With r2SCAN+rVV10, we obtain for a (11̄0)-oriented surface of sodium tungsten sulfide NaWS₃ (P1̄) a γ_surf of 0.33 J/m^2.

Calculations on GeSbTa (P4/nmm) with r²SCAN yield an atomic volume of 19.1 Å3/atom.

With r²SCAN, we obtain for a (105)-oriented surface of calcium cobalt silicide CaCo₂Si₂ (I4/mmm) (without spin polarization) an electron work function of 3.26 eV.

Calculations on Mg8Cd7Zn16SnTe32 (P-42m) with HSEsol yield a ρ_calc of 5.23 g/cm^3.

Calculations on the gold protactinium nitride AuPaN₂ (R3̄m) with r²SCAN yield an atomic volume of 17.1 Å3/atom.

Calculations on the titanium iron antimonide Ti₄Fe₅Sb₄ (P4̄3m) (compare: mixture) with DFT-LDA yield a volume in the local-density approximation of 15.13 Å3/atom, a LDA-calculated formation enthalpy ΔH_f at 0 K of -0.421 eV atom⁻¹ and a largest magnetic moment on any atom from DFT-LDA of 0.00 Bohr magnetons.

Calculations on the potassium strontium copper silicide KSr₃Cu₃Si₅ (P3m1) with r2SCAN+rVV10 yield an atomic volume of 23.1 Å3/atom.

Calculations on the rhodium iridium phosphide RhIrP (F4̄3m) with r²SCAN yield a ρ_calc of 12.84 g/cm^3, a formation energy with respect to competing phases of -5 meV atom⁻¹, an atomisation energy per atom of 5.98 eV atom⁻¹ and a D(E_F) of 0.27 per eV per atom.

Calculations on CsKLi₄SSe₂ (C2/m) with HSE yield a formation energy from the elements of -1.32 eV atom⁻¹.

Calculations on the lanthanum palladium silicide LaPd₅Si (P4/mmm) with r²SCAN yield a formation energy from the elements of -0.75 eV atom⁻¹.

Calculations on zinc metaborate (I4̄) (without spin polarization) with r2SCAN+U yield a B_0 of 201 GPa.

With HSE, we obtain for the cesium gold gallium sulfide CsAuGa₂S₄ (P2/m) a theoretical band-gap energy of 3.95 eV.

With r²SCAN, we obtain for C₂NaO₂Ti₃ (R3̄m) a B_0 of 184 GPa.

With r²SCAN, we obtain for ordered Mg₀.₈Zn₀.₂O (C2/m) an atomic volume of 9.4 Å3/atom.

Calculations on the magnesium zinc oxide Mg₅Zn₂O₇ (C2/m) with r²SCAN yield an atomic volume of 9.4 Å3/atom.

With r2SCAN0, we obtain for ClF₁₅Pd₇Sr (R3) an atomic volume of 13.4 Å3/atom.